When a (100) slab of IrCoGeSi in P2_1, monoclinic (slab thickness = 14.1 Å) is calculated with DFT-PBE, the computed VBM–CBM gap is 0.0 eV.

When a (001) slab of rock-salt YSe (slab thickness = 17.1 Å) is calculated with optB86b-vdW (remark: doubtful: it includes the strain energy of another functional's geometry), the γ_surf is 0.7 J/m².

We ran DFT-PBEsol on Y3BiO4S2 in Amm2, orthorhombic and found that its average high-frequency dielectric constant is 6.737 and its n_∞ (orientational average) is 2.595.

We ran r2SCAN+rVV10 on a 2D form of VSn2S3Se3 in Cm, monoclinic (1-layer) (remark: doubtful) and found that its ionization potential (IP) is 5.9 eV.

We ran DFT-r2SCAN on Na3CuI4 in P-43m, cubic and found that its formation energy per atom is -1.2 eV per atom.

We ran PET-OMAD-S (machine-learned potential) on SnSi3Ge4 in P-43m, cubic and found that its volume is 23 Å³ per atom.

We ran DFT-PBE on the (010) surface of MnPd4Zn in P21/m (8.3 Å film) (remark: not the ground state) and found that its γ_surf is 1.4 J/m².

We ran DFT (LDA) on TiTaCN in R3m, rhombohedral and found that its electronic density of states near the Fermi level (within about 0.4 eV) is 0.333 states/eV per atom.

When ZnCdSn2O6 in R3 is calculated with DFT-PBEsol, the conduction-band effective mass is 0.17 m₀.

We ran PBE+D3(BJ) on bismuth incorporated on the tin sublattice (site 2 of 2) in TiSn2S3Se3 in P3m1, trigonal (substitution level 1/8) and found that its unit-cell edge length a is 3.679 Å, its c lattice constant is 17.62 Å, its mean dopant–neighbour distance over the 6 closest atoms is 2.751 Å and its change in cell volume per atom is 0.904 %.

When AlIn2GaTeSe3 in Cm, monoclinic is calculated with PBE+D3(BJ), the average distance from In to its 4 nearest neighbors is 2.649 Å and the average distance from Al to its 4 nearest neighbors is 2.573 Å.

We ran MACE-MPA-0 (machine-learned potential) on neutral interstitial oxygen in baddeleyite (ZrO2) (24-site supercell, μ_Zr at the Zr-rich limit) and found that its E_form is 6.8 eV.